Computed values

PBEsol gives cubic HfNF (F-43m) (-3.6% [111] uniaxial strain) (remark: without LO-TO splitting) a top zone-centre optical mode of 562 cm-1. MACE-MPA-0 (machine-learned potential) gives Nb2WMoSe8 (Pmm2) (remark: doubtful: it includes the strain energy of another functional's geometry) a formation energy of -0.73 eV/atom. MS2 gives CsCl-type LiAu (Pm-3m) a density of states N(E) averaged over approximately E_F ± 0.4 eV of 0.237 states/eV per atom. r2SCAN gives monoclinic CdMnSe2 (Cm) (+2.25% [001] uniaxial strain) an electron band mass of 0.18 m_0. LDA gives orthorhombic CsNSe (Amm2) a volume of 25.5 Å^3/atom. PBE+U predicts that Cu2MnSnO4 (Pmn21) has a magnetic moment per atom of 0.62 μB/atom. MACE-MPA-0 (machine-learned potential) gives Ir2Co5Ni (C2/m) a frequency of the lowest Γ-point optical mode (negative values denote imaginary frequencies) of 88.24 cm-1. PBE+D3 gives InSe (R3m) (+1.5% biaxial strain in the (0001) plane) an energy difference ΔE with respect to the unstrained lattice of 2.845 meV atom⁻¹ and an average in-plane stress (σ_xx + σ_yy)/2 (tensile > 0) of 1.005 GPa. HSE06+D3(BJ) gives rock-salt NaCl a theoretical bandgap of 6.38 eV. In experiments on NaCl (Fm-3m), the band gap is 8.8 eV (cubic). r2SCAN predicts that spinel CoRh2O4 ((001)-plane biaxial strain: -1%) has a density of 7.158 g/cm3, a ⟨d_NN⟩ of 1.988 Å, a minimum distance from O to its nearest neighbors of 1.964 Å, a longest O–neighbour distance in the first coordination sphere of 2.055 Å and a (001) out-of-plane strain of 1.202 %. LDA gives an ultrathin sheet of MoO3 (under an in-plane biaxial strain of +2%) a theoretical bandgap of 2.09 eV. LAK predicts that GeZrTi2O8 (Imm2) has a theoretical minimum direct band gap of 2.122 eV. PBEsol predicts that M-YTaO4 (C2/c) has a relative total energy (P-4m2 phase taken as zero) of -201.8 meV atom⁻¹. BLYP predicts that orthorhombic AgInBi (Imm2) has a density of states N(E) averaged over approximately E_F ± 0.2 eV of 0.409 states/eV per atom, an average Fermi velocity of 10.02 10⁵ m/s, a directionally averaged bare plasma frequency of 7.385 eV and a ρ_0λ averaged over transport directions of 10.49 10⁻¹⁶ Ω m². PBEsol gives half-Heusler NiMnSb (F-43m) a density of states N(E) averaged over approximately E_F ± 0.2 eV of 0.240 states/eV per atom, an average Fermi velocity of 8.179 10⁵ m/s, a spin polarization near E_F of 93.31 %, a G_VRH of 55.60 GPa, a Hill-averaged Young's modulus of 145.6 GPa and an elastic stiffness constant C11 of 193.6 GPa. LDA predicts that tetragonal Ti2Ta2Ru5Ni (P4mm) (at the lattice parameters of Ti2Ta2Co5Ni) has a density of states N(E) averaged over approximately E_F ± 0.2 eV of 0.687 states/eV per atom. rev-vdW-DF2 gives monoclinic SnWS4 (P2/m) (at p = 3 GPa) a theoretical bandgap of 0.00 eV. PBEsol gives spinel ZnGa2O4 (Fd-3m) (+3% uniaxial strain along [111]) an energy difference ΔE with respect to the unstrained lattice of 7.467 meV atom⁻¹ and a uniaxial stress (tension positive) of 8.381 GPa. PBEsol gives SiGe (P3m1) a G_VRH of 54.69 GPa, a Hill-averaged Young's modulus of 134.0 GPa, an elastic stiffness constant C11 of 161.2 GPa, an elastic stiffness constant C12 of 48.12 GPa and an elastic stiffness constant C13 of 34.96 GPa. PBEsol gives orthorhombic PtNi2 (Immm) (-3% [100] uniaxial strain) a magnetic moment per atom of 0.55 μB/atom. SevenNet-l3i5 (machine-learned potential) gives hexagonal WMo2N3 (P-6m2) (-1% [0001] uniaxial strain) a volume of 10.2 Å^3/atom. PET-MAD-S 1.6 (machine-learned potential) predicts that monoclinic GeSiN2O (Cm) ((001)-plane biaxial strain: -1.2%) has an energy difference ΔE with respect to the unstrained lattice of 3.345 meV atom⁻¹ and an average in-plane stress (σ_xx + σ_yy)/2 (tensile > 0) of -3.497 GPa. PBE predicts that monoclinic PtNi3Si4 (Pm) (+1.5% [010] uniaxial strain) has a cell parameter a of 5.253 Å, a b of 3.488 Å, a cell parameter along the c axis of 5.710 Å, a density of 7.673 g/cm3, a ⟨d_NN⟩ of 2.322 Å and a minimum distance from Pt to its nearest neighbors of 2.387 Å. PBE predicts that hexagonal LaYNi8B2 (P6/mmm) has a volume of 12.7 Å^3/atom.